Simulation summary

DFT-PBEsol run on Ti3CN2 (I4/mmm, No. 139), (001) facet, 12.7 Å thick finished: electronic DOS in a window of about ±0.2 eV centered on the Fermi energy = 0.349 states/eV per atom
DFT-PBE run on Co, (0001) film, about 14 Å thick, with Fe for the outermost Co finished: electron work function = 4.91 eV
PBE0@PBE run on ordered WS0.25Se1.75 (P3m1, No. 156) finished: calculated widest band gap in the vicinity of the Fermi level = 1.951 eV, calculated gap between the highest occupied and lowest unoccupied levels = 1.951 eV
DFT-r2SCAN run on Hf3Si3P8 (C2, No. 5), neutral Hf antisite on the Si site (6-fold site), 28 atoms per supercell finished: average displacement of first-nearest-neighbor atoms away from the defect site = 0.118 Å, maximum host-atom displacement Δr_max = 0.163 Å
DFT-r2SCAN run on SnPbS2 (P4/mmm, No. 123) finished: θ_D^el = 252.2 K
MACE-MPA-0 (machine-learned potential) run on monoclinic InGaO3 finished: formation energy from the elements = -1.78 eV atom⁻¹
PBE+D3(BJ) run on In3GaS4 (P3m1) finished: formation energy from the elements = -0.60 eV atom⁻¹
DFT-r2SCAN run on HfSn3Te2S6, isolated sheet (remark: doubtful) finished: mixing enthalpy ΔH_mix with respect to HfSn3S8 and HfSn3Te8 in the same 2D structure = 17.73 meV/atom
rSCAN run on HfReSi (P31m, No. 157), neutral Si monovacancy (9-fold site), 27 atoms per supercell finished: electronic DOS in a window of about ±0.4 eV centered on the Fermi energy = 0.407 states/eV per atom
DFT-r2SCAN run on NbFeSb (F-43m, No. 216), (110) facet, 4.2 Å thick (remark: doubtful) finished: E_vac − E_CBM = 4.06 eV
DFT-r2SCAN run on NbMo2CN2 (P3m1), B substituting for C, 1 in 4 finished: electronic DOS in a window of about ±0.4 eV centered on the Fermi energy = 0.248 states/eV per atom
r2SCAN+rVV10 run on Ga6Te3Se2S, sheet (remark: doubtful: it includes the strain energy of another functional's geometry) finished: mixing enthalpy ΔH_mix with respect to Ga2TeSe and Ga2TeS in the same 2D structure = -1.511 meV/atom
DFT-PBEsol run on HfTiSn2S8 (C2/m) finished: enthalpy of mixing ΔH_mix from the Imma end members TiSnS4 and HfSnS4 = 2.898 meV/atom
DFT-PBE run on ordered In0.5Al0.5N (R3m, No. 160) finished: calculated widest band gap in the vicinity of the Fermi level = 0.754 eV, calculated gap between the highest occupied and lowest unoccupied levels = 0.754 eV [experiment: In0.5Al0.5N (alloy, wurtzite, P63mc): optical gap 2.56 eV (film, sputtered on sapphire, degenerate n-type 10^20-10^21 cm-3, Burstein-Moss shifted)]
DFT-PBEsol run on CoFe (Imma, No. 74), (001) facet, 11.9 Å thick finished: surface energy γ = 2.64 J m⁻²
r2SCAN+SOC run on Na3Sn (I4/mmm) (remark: doubtful: it includes the strain energy of another functional's geometry) finished: formation energy from the elements = -0.19 eV atom⁻¹
DFT-r2SCAN run on WO2 (P21/c, No. 14) finished: electronic DOS in a window of about ±0.4 eV centered on the Fermi energy = 0.144 states/eV per atom
HSE06@PBE run on BaSnF4 (P4/nmm, No. 129), isolated sheet, number of layers: 2 finished: ionization potential (IP) = 6.30 eV
MACE-MPA-0+D3(BJ) (machine-learned potential) run on In2AlGaTe4 (P3m1, No. 156) finished: compression modulus = 23 GPa
DFT-PBEsol run on FeB-type MnB, (001) facet, 4.1 Å thick (remark: doubtful) finished: electronic DOS in a window of about ±0.2 eV centered on the Fermi energy = 0.427 states/eV per atom, spin polarisation in the vicinity of the Fermi level = 40.92 %, largest local spin magnetic moment μ_spin = 2.527 μB
DFT-PBE run on HfSiC2 (R3m, No. 160), neutral C monovacancy (next to 3 Hf and 1 Si), 28 atoms per supercell finished: calculated widest band gap in the vicinity of the Fermi level = 0.408 eV, calculated gap between the highest occupied and lowest unoccupied levels = 0.333 eV
optB86b-vdW run on MoReS2Te2 (Cm, No. 8), isolated sheet, 1 layer thick (remark: doubtful) finished: electron work function = 3.85 eV
DFT-PBE run on ordered Hg0.5Zn0.5Te (P3m1, No. 156) finished: volume = 33.1 A^3/atom
vdW-DF-C09 run on CuO (P42/mmc), neutral O vacancy, 32-atom cell finished: electronic DOS in a window of about ±0.4 eV centered on the Fermi energy = 0.553 states/eV per atom